Calculated properties

Within PBEsol, TaWSiC3 (P3m1) is found to have a C33 of 443.3 GPa, a C44 of 49.75 GPa, a Poisson's ratio ν_H in the Hill approximation of 0.334, an aggregate compressional wave velocity V_P of 5.995 km/s, an isotropic aggregate V_S of 2.996 km/s and a Debye characteristic temperature from elastic data of 434.2 K.